Compound	Space group	Theory	Formation energy [eV/atom]	experiment
molybdenum tribromide (MoBr3)	R-3c	r2SCAN+U+rVV10	-0.8	MoBr3 (phase not stated): formation enthalpy -284 kJ/mol, or -0.736 eV/atom (298 K)
Ti3Ta3Mn6Ge5Si	Amm2	r²SCAN	-0.5	-
nickel(II) selenide (NiSe)	P42/mmc	r²SCAN	-0.2	NiSe (phase not stated): formation enthalpy -14.7 kcal/mol (precipitated)
Mn2FeRhSi	P21	r²SCAN	-0.4	-
MnAs	F-43m	r²SCAN	-0.2	MnAs (P63/mmc): formation enthalpy -59 kJ/mol, or -0.306 eV/atom (single crystal, 298.15 K)
TiAu6	C2/m	r²SCAN	-0.2	-
iron mononitride (FeN)	P42/mmc	r²SCAN	0.0	-
Ag4NiTe4	P21/c	r2SCAN+rVV10	-0.1	-
CrRu4Ga3	I4/mmm	r²SCAN	-0.3	-
Ga2B	I4/mmm	r²SCAN	0.3	-
Mn3RuSi	R3m	r²SCAN	-0.3	-
BiSnF5	Cc	r2SCAN+rVV10	-2.5	-
FeOF	Pnma	r2SCAN+U	-2.1	-
silicon disulfide (SiS2)	P21/c	r2SCAN+rVV10	-0.8	SiS2 (Ibam): formation enthalpy -250.6 kJ/mol (298 K)
orthorhombic BaCu2S2	-	r2SCAN+rVV10	-1.1	-
Ti4CrAl15	I4/m	PBEsol	-0.3	-
Mn3InAl5	P4/nmm	r²SCAN	-0.2	-
Ba2BiCoO5	P1	r2SCAN+U	-2.1	-
LaGeNbSe5	P-1	r2SCAN+rVV10	-1.1	-
Cs6MgGe6Si2	Fmm2	HSE06	-0.2	-
NiAs-type nickel(II) telluride	P63/mmc	r2SCAN+rVV10	-0.2	formation enthalpy -8.52 kcal/mol (NiAs type, 298 K)
In3C2	P4/mmm	r²SCAN	0.3	-
CoNi5Al2	Amm2	r²SCAN	-0.3	-
LaYCrO6	P-1	r²SCAN	-3.0	-